Computed values

Compound, Space group, System, Theory, Remark, Result
bare TiN(100) surface, -, "W atom (in Cl4W; bonded to 4 Cl, and to N and Ti of the surface) of reacted WCl6 (split into Cl4W (on N and Ti) and 2 × Cl (on Ti)), coverage 0.86 per nm²", PBEsol ΔSCF on r²SCAN+rVV10 geometries, not checked against measurements; other products may be lower; less sure for a transition metal in a compound, XPS chemical shift of W 4f7/2 vs. W bonded to 6 Cl in WCl6(g) (adsorbate-free surface work function added) -7.82 eV
bilayer of a-Al2O3 on top of a-SiO2, -, "O vacancy with added H (charge -1; 1.4 Å into the amorphous Al2O3 from the interface; nearest its centre are H at 0.0 Å, Al at 1.7 Å and Al at 1.7 Å) in a stack", PBEsol on HSE06 geometries, atoms' shifts narrowly missed their lab check; one small model of the interface; includes a wider rearrangement of the stack, defect-induced initial-state Si 2p core-level shift for one atom 3.3 Å from the defect center -0.23 eV; defect-induced initial-state O 1s core-level shift for one atom 3.4 Å from the defect center -0.84 eV; defect-induced initial-state O 1s core-level shift for one atom 3.5 Å from the defect center 0.05 eV
W substituting for Al at the Σ3 (111)[1-10] symmetric tilt grain boundary in CsCl-type NiAl, -, 7.04 solute atoms per nm², r2SCAN meta-GGA, -, "shortest W-Ni contact 2.62 Å; shortest W-Al contact 2.92 Å; Bader charge qB of the W impurity 0.51 e; increase in normal expansion over the pure, solute-free grain boundary 0.09 Å"
ZnSe (F-43m) with Li on 6.25% of the Zn sites (1.4×10²¹ cm⁻³), -, "periodic array of neutral dopants, at the undoped r2SCAN lattice, no spin-orbit coupling", HSE06 on r²SCAN geometries, not checked against measurements, εv − εF 0.221 eV; height of the conduction-band minimum (CBM) above the Fermi energy 2.705 eV
amorphous InMgZnO with metal composition In:Mg:Zn = 3:1:2 in atomic ratio, -, -, DD-PBE0, a learned potential made the glass; larger cells give narrower gaps, computed energy gap including band-tail states 2.94 eV
disilicon dinitride oxide (Si2N2O), Cmc21, "Sc-for-Si substitution, charge 0, spin 1/2, about C1 symmetry, nucleus: O with 2 Si at 1.62 to 1.64 Å, 2.7 Å from the atom with the most spin", HSE06 hybrid DFT, -, oxygen-17 hyperfine interaction tensor eigenvalue closest to zero 0.23 MHz; intermediate-magnitude principal value of the ¹⁷O hyperfine tensor 0.33 MHz; largest-magnitude principal value of the ¹⁷O hyperfine tensor -15.7 MHz; core spin-polarisation contribution to A_iso(¹⁷O) 4.14 MHz
clean rutile TiO2 (110) surface, -, "ordered monolayer of C6H6O (R-OH → RO* + H*, R = phenyl, H* on a surface anion), 5.23 molecules per nm², 2 per cell", optB88-vdW on rev-vdW-DF2 geometries, "this kind of calculation missed its lab check; sensitive to the slab's thickness; such changes were mostly too negative; not every molecule is bonded to the surface; protons moved, so the layer isn't quite the equation's product", "work function shift relative to the uncoated surface, from the vacuum potential step in the absence of band bending -1.37 eV"
TiSi2O6 with an amorphous structure, -, "reaction Si-O + H2O → Si-OH + H-O of one molecule with one Si-O bond, lowest found in a search over such bonds", r²SCAN+rVV10, "barely checked against measurements; a learned potential made the glass; probably about 0.2 eV too low, to judge by coupled cluster on molecules; the search is unsure in glasses with a metal; the attacked bond doesn't fully break", ΔE‡ (relative to the separated gas molecule and glass) -0.18 eV
"Zn/W co-doped zinc-blende AlN (12.5% Zn and 4.17% W, as fractions of cation sites)", -, "stress-free, one quasi-random Al40Zn6W2N48 cell", r²SCAN+rVV10, -, effective number of nearest neighbors of Al 3.9; mean bond length of aluminum atoms 1.889 Å; effective number of nearest neighbors of Zn 3.7; mean bond length of zinc atoms 2.002 Å; effective number of nearest neighbors of W 3.9; mean bond length of tungsten atoms 1.868 Å
reaction of Ta(CH3)3Cl2 with HCOOH to form Ta(HCOO)(CH3)2Cl2 and CH4 in the gas phase, -, -, PBE0-D3(BJ)//ωB97X-D3(BJ), the same calculation in ωB97M-V missed its lab check on transition metals' reaction enthalpies, ΔH_rxn at 298 K -135.7 kJ mol⁻¹
amorphous In-Ga-O with In:Ga = 2:1, -, "Ga atom (neighbours O at 1.86, 1.91, 1.91 and 2.00 Å; H at 1.77 Å; nearest metal In at 3.01 Å; 1.77 Å from the defect) at an O vacancy holding two H (charge 0; as two H on metals; the missing O was bonded to 1 In and 2 Ga; nearest metals Ga at 2.0 Å, Ga at 2.1 Å, In at 2.4 Å, In at 2.9 Å and Ga at 3.6 Å)", r2SCAN meta-GGA, not checked against measurements; a learned potential made the glass; with the core hole its sign may differ, "initial-state ΔBE(Ga 1s) vs. the Ga mean in the defect-free film 0.22 eV; initial-state contribution to the Ga 1s binding energy shift, referenced to the same atom with no defect present 0.23 eV"
amorphous In-Ga-Zn oxide (In:Ga:Zn = 1:4:1), -, "O atom (bonded to 3 Ga; 3.82 Å from the defect) (the lower in shift of 2 such) at an O vacancy holding two H (charge 0; as two H on metals; the missing O was bonded to 2 Ga and 1 Zn; nearest metals Ga at 1.8 Å, Ga at 2.4 Å, Zn at 2.6 Å, Ga at 3.0 Å and Ga at 3.6 Å)", r2SCAN meta-GGA, not checked against measurements; a learned potential made the glass; includes a lasting rearrangement of the glass; with the core hole its sign may differ, "initial-state ΔBE(O 1s) vs. the O mean in the defect-free film 0.51 eV; initial-state contribution to the O 1s binding energy shift, referenced to the same atom with no defect present 0.57 eV"
NH2NH on I/Mo(110) at an I precoverage of 6.2 atoms/nm², -, 1.12 nm² cell, r²SCAN+rVV10//rev-vdW-DF2, the same calculation in rev-vdW-DF2 missed its lab check on clean surfaces, reaction energy of formation from gaseous NH3 and gaseous H2 0.49 eV; coverage-induced change in adsorption energy from the clean surface (positive if weaker) 0.84 eV
rhombohedral bismuth(III) telluride, R-3m, Zn-for-Bi substitution, r²SCAN+rVV10, -, Bader charge on Zn for defect charge state q = -1 0.56 e
bare AlN(10-10) surface, -, "C atom (in C6H16NSi; bonded to H, 2 C and N; one of 2 alike) of reacted SiH3(NiPr2) (split into C6H16NSi (on Al and N) and H (on Al)), coverage 1.08 per nm²", HSE06 ΔSCF on r²SCAN+rVV10 geometries, not checked against measurements; other products may be lower, "core-level C 1s binding-energy shift (relative to C bonded to H, N and 2 C in gaseous SiH3(NiPr2)) 0.26 eV"
B1 magnesia, -, "vanadium-for-Mg substitution, charge +1, 2 unpaired electrons, no free-carrier scattering, 1e20 defects/cm³", r²SCAN + T-matrix and Boltzmann transport, this method missed its lab check on dopants that give free carriers; leaves out scattering by the defect's spin or reorientation, lattice thermal conductivity at room temperature with defect scattering from the mass difference only 47.7 W m⁻¹ K⁻¹
amorphous HfO2 on amorphous Al2O3, -, "interstitial H (charge -1; 2.3 Å into the amorphous HfO2 from the interface; nearest its centre are H at 0.0 Å, Hf at 2.0 Å and Hf at 2.0 Å) in a stack", PBEsol on HSE06 geometries, atoms' shifts narrowly missed their lab check; one small model of the interface, "initial-state contribution to the defect-induced Hf 4f binding-energy shift ΔEB of an individual atom 2.0 Å from the defect center (algebraically lower of 2 distinct shifts at that distance) -0.46 eV; defect-induced chemical shift of the hafnium 4f binding energy (initial state, one atom, higher-valued of 2 environments at 2.0 Å from the defect centre) -0.19 eV; initial-state contribution to the defect-induced O 1s binding-energy shift ΔEB of an individual atom 2.3 Å from the defect center (algebraically lower of 2 distinct shifts at that distance) -0.43 eV; defect-induced chemical shift of the oxygen 1s binding energy (initial state, one atom, higher-valued of 2 environments at 2.3 Å from the defect centre) -0.36 eV; initial-state contribution to the defect-induced O 1s binding-energy shift ΔEB of an individual atom 2.5 Å from the defect center (algebraically lower of 2 distinct shifts at that distance) -0.30 eV; defect-induced chemical shift of the oxygen 1s binding energy (initial state, one atom, higher-valued of 2 environments at 2.5 Å from the defect centre) -0.17 eV"
"In-Ga-Zn oxide (amorphous, 4:1:1 metal atomic ratio)", -, "In atom (bonded to 5 O; 3.10 Å from the defect) at an O vacancy with one H 4.0 Å away (charge -1; as H on metal; the missing O was bonded to 4 In; the metals nearest to the vacant site are In at 1.7 Å, In at 1.9 Å, In at 2.0 Å, Zn at 3.7 Å and Ga at 3.8 Å)", r2SCAN meta-GGA, "such values missed their lab check, which had only other elements; a learned potential made the glass; metals trap two of the electrons, and in HSE06 such forms are almost never as stable as charge +1", nuclear quadrupole interaction constant C_Q(¹¹⁵In) 133 MHz; asymmetry ηQ of the quadrupole coupling tensor 0.44
"RuCp2 adsorbed on GaN(0001), with H on three in four of the top Ga atoms", -, "coverage 0.95 per nm², intact", r²SCAN+rVV10, not checked against measurements; the slab has an unscreened polarization field; a bond of the surface opens, ΔE_ads (negative means binding) -0.91 eV
gas-phase Ta(N(CH3)2)5 + HCOOH → Ta(N(CH3)2)4(HCOO) + HN(CH3)2, -, -, PW6B95-D3(BJ)//ωB97X-D3(BJ), the same calculation in ωB97M-V missed its lab check on transition metals' reaction enthalpies, ΔH_rxn at 298 K -96.5 kJ mol⁻¹
clean Ge(100)-p(2×2) buckled-dimer surface after addition of 6.3 O atoms per nm², -, "recoil ejection of GeO from the surface, kick along the outward normal to the group GeO as a whole with ligands that it shared with its neighbours, which has 1 Ge-O and 1 O-Ge bonds to the surface and whose Ge is outermost, 1.28 nm² cell at 0 K", r²SCAN molecular dynamics, this method missed its lab check on differences between elements' cohesive energies; the threshold for a recoil of one of its atoms alone could be quite different, recoil energy at the ejection threshold 6.84 eV; Eth(recoil)/E_removal(frozen atoms) 1.19
dissociative electron attachment to gas-phase HfF4(AsH3) yielding F⁻ and HfF3(AsH3), -, -, CCSD(T)//ωB97X-D3(BJ), not checked against measurements, thermodynamic threshold energy at 0 K 3.70 eV
tungsten (W), Im-3m, "ordered alloy with magnesium at a site fraction x = 1/16 on the tungsten sublattice, neutral W15Mg cell of symmetry Pm-3m, in tension along [100], other stresses relaxed", r2SCAN meta-GGA, -, length of the most stretched W–W bond at 12.5% tensile strain 3.648 Å; length of the most stretched W–W bond at 15% tensile strain 3.745 Å; length of the most stretched W–W bond at 17.5% tensile strain 3.841 Å; length of the most stretched W–W bond at 20% tensile strain 3.910 Å
polar orthorhombic (Pca21) Hf0.5Zr0.5O2 with Ca on 3.12% of the cation sites and Ta on 6.25% of the cation sites, -, "stress-free, one quasi-random Zr15Hf14Ta2CaO64 cell, single domain, axis 1 the long one and 3 along the polarization as counted from fluorite", DFT-LDA, not checked against measurements, second-order elastic constant C11 408 GPa; second-order elastic constant C22 397 GPa; second-order elastic constant C33 379 GPa; second-order elastic constant C23 135 GPa; second-order elastic constant C13 130 GPa; second-order elastic constant C12 166 GPa